Within DFT (r2SCAN), an ordered alloy with Bi on 1 of 16 Si sites in elemental silicon (Si) [Fd-3m] (neutral Si<sub>15</sub>Bi supercell, space group F-43m, (111)[11-2] shear, all other stress components relaxed) is found to have a separation of the silicon–bismuth neighbours most extended by the load when sheared to 38.5% strain of 2.731 Å, a separation of the silicon–bismuth neighbours most extended by the load when sheared to 42% strain of 2.750 Å, a separation of the silicon–bismuth neighbours most extended by the load when sheared to 44% strain of 2.767 Å, a separation of the silicon–bismuth neighbours most extended by the load when sheared to 45.5% strain of 2.778 Å, a separation of the silicon–bismuth neighbours most extended by the load when sheared to 46.4% strain of 2.788 Å and a separation of the silicon–bismuth neighbours most extended by the load when sheared to 47.2% strain of 2.795 Å.